Calculated properties

At the transition-state theory on r²SCAN+rVV10 level, the reaction [C4H9O3P]H* + HfI4 → [C4H9O3P]HfI3* + HI at a full inhibitor layer of butylphosphonic acid (bound by BuPO3H2 → PC4H10O3* + ½ H2; 5.4 per nm²) on clean Cu(111) surface (supercell area 1.48 nm², p_gas = 10 Pa) (remark: not checked against measurements; from a constrained structure, not a true saddle; the final products' energy is unknown; with estimated vibrations) shows a log10 of the site-normalised net rate (s⁻¹) at 150 °C, parallel reactions not considered of -42.6, a log10 of the site-normalised net rate (s⁻¹) at 250 °C, parallel reactions not considered of -34.7 and a log10 of the site-normalised net rate (s⁻¹) at 350 °C, parallel reactions not considered of -29.4.
At the transition-state theory on rev-vdW-DF2//r²SCAN+rVV10 level, the reaction Hf(NMe2)4 → C8H23HfN4* + H* (by C-H scission; Hf(NMe2)4 = tetrakis(dimethylamido)hafnium) at a full inhibitor layer of (3-aminopropyl)triethoxysilane (bound by APTES → SiC7H18NO2* + C2H5O*; 1.3 per nm²), less one molecule per cell, on clean W(110) surface (supercell area 1.48 nm², p_gas = 10 Pa) (remark: not checked against measurements; an unconfirmed saddle; with estimated vibrations) shows a log10 of the site-normalised net rate (s⁻¹) at 150 °C, parallel reactions not considered of 4.1, a log10 of the site-normalised net rate (s⁻¹) at 250 °C, parallel reactions not considered of 4.1 and a log10 of the site-normalised net rate (s⁻¹) at 350 °C, parallel reactions not considered of 4.0.
According to transition-state theory on optB88-vdW//r²SCAN+rVV10, the reaction MoF5* + H2 → MoHF4* + HF on Cu2O(100) with 5.6 bridging OH per nm² (a model of copper's native oxide), carrying the product of O-H* + MoF6 → O-MoF5* + HF (1.43 nm² cell, gas at 10 Pa) (remark: not checked against measurements; a lower path may exist; a spin crossing wasn't calculated; other bonds change too; the precursor's own reaction is doubtful; the saddle covers only part of the step) has a log10 of the site-normalised net rate (s⁻¹) at 150 °C, parallel reactions not considered of -16.4, a log10 of the site-normalised net rate (s⁻¹) at 250 °C, parallel reactions not considered of -12.1, a log10 of the site-normalised net rate (s⁻¹) at 350 °C, parallel reactions not considered of -9.2 and a log10 of the site-normalised net rate (s⁻¹) at 450 °C, parallel reactions not considered of -7.1.
According to transition-state theory on optB88-vdW//r²SCAN+rVV10, the reaction O-H* + ZnEt2 → O-ZnEt* + C2H6 (ZnEt2 = diethylzinc) at a full inhibitor layer of (dimethylamino)trimethylsilane (bound by SiMe3(NMe2) + H* → SiC3H9* + C2H7N; 2.5 per nm²) on amorphous HfO2 surface with an OH density of 6.7 nm⁻² (supercell area 1.19 nm², p_gas = 10 Pa) (remark: not checked against measurements; one patch of a glass that a learned potential made; with estimated vibrations) has a log10 of the site-normalised net rate (s⁻¹) at 150 °C, parallel reactions not considered of -1.2, a log10 of the site-normalised net rate (s⁻¹) at 250 °C, parallel reactions not considered of -1.3 and a log10 of the site-normalised net rate (s⁻¹) at 350 °C, parallel reactions not considered of -1.4.
According to transition-state theory on optB88-vdW//r²SCAN+rVV10, the reaction [C8H18O3P]* + Ru(tmm)(CO)3 → [C8H18O3P]Ru(tmm)(CO)2* + CO (Ru(tmm)(CO)3 = tricarbonyl(trimethylenemethane)ruthenium) at a full inhibitor layer of octylphosphonic acid (bound by OctPO3H2 + OH* → PC8H18O3* + H2O; 4.1 per nm²) on amorphous SiO2 surface with an OH density of 4.1 nm⁻² (supercell area 1.45 nm², p_gas = 10 Pa) (remark: not checked against measurements; from a constrained structure, not a true saddle; one patch of a glass that a learned potential made; the final products' energy is unknown; the slab has a lower form; with estimated vibrations) has a log10 of the site-normalised net rate (s⁻¹) at 150 °C, parallel reactions not considered of -45.5, a log10 of the site-normalised net rate (s⁻¹) at 250 °C, parallel reactions not considered of -37.1 and a log10 of the site-normalised net rate (s⁻¹) at 350 °C, parallel reactions not considered of -31.4.
At the transition-state theory on optB88-vdW//r²SCAN+rVV10 level, the reaction [C2H6N]* + Ru(tmm)(CO)3 → [C2H6N]Ru(tmm)(CO)2* + CO (Ru(tmm)(CO)3 = tricarbonyl(trimethylenemethane)ruthenium) at a full inhibitor layer of bis(dimethylamino)dimethylsilane (bound by SiMe2(NMe2)2 → SiC4H12N* + C2H6N*; 1.3 per nm²) on bare C54-phase TiSi2(001) (supercell area 1.57 nm², p_gas = 10 Pa) (remark: not checked against measurements; a higher saddle may lie on the way; from a constrained structure, not a true saddle; the constraint may raise the top; the slab has a lower form; the true top may be higher; with estimated vibrations) shows a log10 of the site-normalised net rate (s⁻¹) at 150 °C, parallel reactions not considered of -32.6.
At the transition-state theory on rev-vdW-DF2//r²SCAN+rVV10 level, the reaction RuO4 → RuO3* + O* at a full inhibitor layer of butanoic acid (bound by nPrCOOH → C4H7O2* + ½ H2; 6.3 per nm²) on bare Ru(0001) (1.57 nm² cell, gas at 10 Pa) (remark: not checked against measurements; from a constrained structure, not a true saddle; the adsorbed precursor is ionized, so this holds only at about one per cell; the inhibitors move aside, over an unknown barrier; the rate leaves out the wait in a deeper state, so may be far too fast; the top may be a constrained point on the way into the layer; with estimated vibrations) shows a log10 of the site-normalised net rate (s⁻¹) at 150 °C, parallel reactions not considered of -23.7, a log10 of the site-normalised net rate (s⁻¹) at 250 °C, parallel reactions not considered of -19.1 and a log10 of the site-normalised net rate (s⁻¹) at 350 °C, parallel reactions not considered of -15.9.
According to transition-state theory on rev-vdW-DF2//r²SCAN+rVV10, the reaction O-H* + Ru(EtCp)2 → O-Ru(EtCp)* + EtCpH (Ru(EtCp)2 = bis(ethylcyclopentadienyl)ruthenium) at a full inhibitor layer of butanethiol (bound by BuSH + OH* → C4H9S* + H2O; 5.5 per nm²), less one molecule per cell, on (0001)-oriented wurtzite ZnO with a hydroxyl-terminated surface carrying 5.6 bridged OH groups/nm² (supercell area 1.44 nm², p_gas = 10 Pa) (remark: not checked against measurements; from a constrained structure, not a true saddle; the final products' energy is unknown; the polar slab has an unscreened field; with estimated vibrations) has a log10 of the site-normalised net rate (s⁻¹) at 150 °C, parallel reactions not considered of -52.6, a log10 of the site-normalised net rate (s⁻¹) at 250 °C, parallel reactions not considered of -42.8 and a log10 of the site-normalised net rate (s⁻¹) at 350 °C, parallel reactions not considered of -36.2.
At the transition-state theory on ωB97M-V//r²SCAN+rVV10 level, the reaction N-H* + Ru(EtCp)2 → N-Ru(EtCp)* + EtCpH (Ru(EtCp)2 = bis(ethylcyclopentadienyl)ruthenium) at a full inhibitor layer of 1,2-ethanedithiol (bound by ethanedithiol + NH2* → C2H5S2* + NH3; 3.4 per nm²), less one molecule per cell, on amorphous Si3N4 surface with 4.3 NH2 nm⁻² and 4.3 NH nm⁻² (supercell area 1.16 nm², p_gas = 10 Pa) (remark: not checked against measurements; a lower path may exist; an unconfirmed saddle; its edge-sharing tetrahedra may be unusually reactive; one patch of a glass that a learned potential made; the reference layer relaxed to a lower form; the separated products may be too high; the slab has a lower form; with estimated vibrations) shows a log10 of the site-normalised net rate (s⁻¹) at 150 °C, parallel reactions not considered of -28.0, a log10 of the site-normalised net rate (s⁻¹) at 250 °C, parallel reactions not considered of -22.9 and a log10 of the site-normalised net rate (s⁻¹) at 350 °C, parallel reactions not considered of -19.4.
At the transition-state theory on optB88-vdW//r²SCAN+rVV10 level, the reaction O-H* + Hf(MeCp)2Me2 → O-Hf(MeCp)2Me* + CH4 (Hf(MeCp)2Me2 = dimethylbis(methylcyclopentadienyl)hafnium) on TiN(111), with a full layer of O in the places of the next N, and H on one O in three (1.62 nm² cell, gas at 10 Pa) (remark: r2SCAN+rVV10 missed its lab check on sticking probabilities; a higher saddle may lie on the way) shows a log10 of the site-normalised net rate (s⁻¹) at 150 °C, parallel reactions not considered of 3.7, a log10 of the site-normalised net rate (s⁻¹) at 250 °C, parallel reactions not considered of 2.9, a log10 of the site-normalised net rate (s⁻¹) at 350 °C, parallel reactions not considered of 2.2 and a log10 of the site-normalised net rate (s⁻¹) at 450 °C, parallel reactions not considered of 1.7.
According to transition-state theory on optB88-vdW//r²SCAN+rVV10, the reaction Mo(CO)6 → Mo(CO)5* + CO* at a full inhibitor layer of trimethylamine (bound by NMe3 → C3H8N* + ½ H2; 3.3 per nm²) on clean Mo(110) surface (supercell area 1.54 nm², p_gas = 10 Pa) (remark: not checked against measurements; from a constrained structure, not a true saddle; the rate leaves out the wait in a deeper state, so may be far too fast; the top may be a constrained point on the way into the layer; the top may be too high; with estimated vibrations) has a log10 of the site-normalised net rate (s⁻¹) at 150 °C, parallel reactions not considered of -0.4, a log10 of the site-normalised net rate (s⁻¹) at 250 °C, parallel reactions not considered of -1.0 and a log10 of the site-normalised net rate (s⁻¹) at 350 °C, parallel reactions not considered of -1.3.
According to transition-state theory on rev-vdW-DF2//r²SCAN+rVV10, the reaction CoCp2 → C10H9Co* + H* (by C-H scission; CoCp2 = bis(cyclopentadienyl)cobalt) at a full inhibitor layer of butanethiol (bound by BuSH → C4H9S* + ½ H2; 6.1 per nm²), less one molecule per cell, on clean Co(0001) surface (supercell area 1.47 nm², p_gas = 10 Pa) (remark: not checked against measurements; a higher saddle may lie on the way; an unconfirmed saddle; assumes that the H is carried off; its electronic state is in doubt; with estimated vibrations) has a log10 of the site-normalised net rate (s⁻¹) at 150 °C, parallel reactions not considered of -11.4, a log10 of the site-normalised net rate (s⁻¹) at 250 °C, parallel reactions not considered of -9.5 and a log10 of the site-normalised net rate (s⁻¹) at 350 °C, parallel reactions not considered of -8.2.
According to transition-state theory on r²SCAN+rVV10, the reaction MoOF3* + H2 → MoHF3(OH)* on AlN(0001), with NH2 on three in four of the top Al atoms and NH3 on the rest, carrying the product of N-H* + MoOF4 → N-MoOF3* + HF (1.00 nm² cell, gas at 10 Pa) (remark: not checked against measurements; the adsorbed and transition states count from slightly different forms of the surface; the polar slab has an unscreened field; the precursor's own reaction is doubtful; the product can fall back, so it assumes a further step that takes 1 s; the reference surface relaxed to a lower form; with estimated vibrations) has a log10 of the site-normalised net rate (s⁻¹) at 150 °C, parallel reactions not considered of -22.2, a log10 of the site-normalised net rate (s⁻¹) at 250 °C, parallel reactions not considered of -20.2, a log10 of the site-normalised net rate (s⁻¹) at 350 °C, parallel reactions not considered of -18.8 and a log10 of the site-normalised net rate (s⁻¹) at 450 °C, parallel reactions not considered of -17.9.
At the transition-state theory on rev-vdW-DF2//r²SCAN+rVV10 level, the reaction O-H* + InMe3 → O-InMe2* + CH4 (InMe3 = trimethylindium) at a full inhibitor layer of (dimethylamino)trimethylsilane (bound by SiMe3(NMe2) + H* → SiC3H9* + C2H7N; 2.7 per nm²), less one molecule per cell, on amorphous Al2O3 surface with an OH density of 7.2 nm⁻² (supercell area 1.11 nm², p_gas = 10 Pa) (remark: not checked against measurements; one patch of a glass that a learned potential made; the slab has a lower form; with estimated vibrations) shows a log10 of the site-normalised net rate (s⁻¹) at 150 °C, parallel reactions not considered of 0.8, a log10 of the site-normalised net rate (s⁻¹) at 250 °C, parallel reactions not considered of 0.1 and a log10 of the site-normalised net rate (s⁻¹) at 350 °C, parallel reactions not considered of -0.3.
According to transition-state theory on optB88-vdW//r²SCAN+rVV10, the reaction MoCl5 → MoCl4* + Cl* at a full inhibitor layer of (dimethylamino)trimethylsilane (bound by SiMe3(NMe2) → SiC5H14N* + ½ H2; 1.9 per nm²), less one molecule per cell, on bare Ir(111) (1.59 nm² cell, gas at 10 Pa) (remark: not checked against measurements; the product can fall back, so it assumes a further step that takes 1 s; with estimated vibrations) has a log10 of the site-normalised net rate (s⁻¹) at 250 °C, parallel reactions not considered of 0.8, a log10 of the site-normalised net rate (s⁻¹) at 400 °C, parallel reactions not considered of 0.8 and a log10 of the site-normalised net rate (s⁻¹) at 550 °C, parallel reactions not considered of 0.8.
At the transition-state theory on rev-vdW-DF2//r²SCAN+rVV10 level, the reaction Ru(EtCp)* + H2 → RuH* + EtCpH on amorphous MoO3 with 4.1 OH per nm² (a model of molybdenum's native oxide), carrying the product of O-H* + Ru(EtCp)(NC4H4) → O-Ru(EtCp)* + pyrrole (supercell area 1.46 nm², p_gas = 10 Pa) (remark: not checked against measurements; from a constrained structure, not a true saddle; its electronic state is in doubt; one patch of a glass that a learned potential made; the precursor's own reaction is doubtful; with estimated vibrations) shows a log10 of the site-normalised net rate (s⁻¹) at 150 °C, parallel reactions not considered of -21.4, a log10 of the site-normalised net rate (s⁻¹) at 250 °C, parallel reactions not considered of -15.8, a log10 of the site-normalised net rate (s⁻¹) at 350 °C, parallel reactions not considered of -11.9 and a log10 of the site-normalised net rate (s⁻¹) at 450 °C, parallel reactions not considered of -9.2.